Calculated properties

Ga randomly substituted for Ru in Ru (ruthenium) in P6₃/mmc, #194 (3.1 defects per 100 lattice sites, static lattice, directionally averaged) was studied in LDA + Kubo-Greenwood on PBEsol geometries, where its residual resistivity equals 20.2 μΩ cm and its residual resistivity per defect concentration equals 6.5 μΩ cm per % of sites.
the transition state of the gas-phase silylation Pt(CH3)2(cod) + SiHCl3 → Pt(SiCl3)(CH3)(cod) + CH4 (singlet path, step 2 of 2; cod: 1,5-cyclooctadiene) was studied in ωB97X-D3(BJ), where its H-C distance (bond that the reaction forms) equals 1.59 Å and its H-C Mayer bond order (bond that the reaction forms) equals 0.37.
Within harmonic transition-state theory on r2SCAN+rVV10//rev-vdW-DF2, the reaction Rh(EtCp)(cod)* → Rh(cod)* + (EtCp)* on Rh(111) precovered with 5.7 CO per nm² (1.57 nm² cell, cod: 1,5-cyclooctadiene) (remark: the same calculation in rev-vdW-DF2 missed its lab check on clean surfaces' barriers; the saddle is mainly another motion than the bond's breaking; the slab's lower magnetic state isn't used; may be too fast, as any rise to the separated fragments isn't counted) is found to have a log10 of the forward rate constant in s⁻¹ (200 °C) of 9.5, a log10 of the forward rate constant in s⁻¹ (300 °C) of 10.0 and a log10 of the forward rate constant in s⁻¹ (400 °C) of 10.4.
The band of the skeletal bend at CH bonded to two C and Co (mixed with the antisymmetric Co-C stretch of CH bonded to two C and Co; the lower in wavenumber of 2 such; 2 modes per cell) at the reacting site after the step CoCp(CO)2 → Co(C5H5)(CO)* + CO* on pristine Ir(111) (simulation cell of 1.0 nm²) was studied in r2SCAN+rVV10 (remark: not checked against measurements; the product may have lower forms), where its infrared intensity (per cell, field normal to the surface) equals 1.4 km/mol.
Within r2SCAN on r2SCAN+rVV10 geometries, a C atom (in C12H10Co2O6; bonded to 3 C and Co) of reacted dicobalt hexacarbonyl tert-butylacetylene (rearranged) on monoclinic ZrO₂(-111) hydroxylated to 4.5 bridged OH groups/nm² (adsorbed at a surface density of 0.75 × 10¹⁴ per cm²) (remark: other products may be lower) is found to have a Bader charge of C (ground state) of -0.07 e, a Bader charge of C (with the core hole, counting its charge) of -1.18 e and an adsorbate's gain of Bader electrons with the core hole (which overstates the charge transfer) of 0.15.
The reaction O-SiHCl2* + OH → O-SiCl2* + H2O (hydrogen abstraction by a radical; following O-H* + SiHCl3 → O-SiHCl2* + HCl; the grafted Si is bonded to one O of the surface) on α-cristobalite SiO₂(101) with a single-silanol density of 4.9 nm⁻² (simulation cell of area 1.63 nm²) was studied in transition-state theory on HSE06-D3(BJ)//r2SCAN+rVV10 with a CCSD(T) cluster correction (remark: not checked against measurements; a higher saddle may lie on the way; depends by tenths of an eV on whether the radical is hydrogen-bonded; depends on whether the radical takes a hydrogen bond; the saddle covers only a later part of the step), where its log10 of the rate of crossing the barrier in s⁻¹ (from the gas at 1 Torr, per free site, 100 °C) equals 5.1, its log10 of the rate of crossing the barrier in s⁻¹ (from the gas at 1 Torr, per free site, 200 °C) equals 4.7, its log10 of the rate of crossing the barrier in s⁻¹ (from the gas at 1 Torr, per free site, 300 °C) equals 4.5, its log10 of the rate of crossing the barrier in s⁻¹ (from the gas at 1 Torr, per free site, 400 °C) equals 4.4, its log10 of the rate constant of crossing the barrier in s⁻¹ (from the start of the path, 100 °C) equals -8.3 and its log10 of the rate constant of crossing the barrier in s⁻¹ (from the start of the path, 200 °C) equals -4.0.
Within r2SCAN, a freestanding nanowire (growth direction [001], diameter 0.43 nm) of TiSi₂ (titanium disilicide) in Fddd, #70 (a < b < c setting, 9 atoms per wire unit cell, composition Ti₃Si₆) (remark: partly reconstructed from the ideal cut; magnetic here, unlike the bulk, perhaps spuriously) is found to have a mean change in bond length on relaxing from the ideal cut of -0.9 % and a largest distance between nuclei across the wire of 3.4 Å.
Within harmonic transition-state theory on optB88-vdW//rev-vdW-DF2, the reaction Al(CH3)2Cl* → Al(CH3)Cl* + CH3* on Al/Ni-terminated NiAl(110) precovered with 3.0 Me-amd per nm² (1.64 nm² cell, Me-amd: N,N'-dimethylacetamidinate) (remark: the same calculation in rev-vdW-DF2 missed its lab check on clean surfaces' barriers; any barrier to entering the layer is left out; may be too fast, as any rise to the separated fragments isn't counted) is found to have a log10 of the reaction probability per collision from the gas (300 °C, if the layer doesn't block it) of -9.3.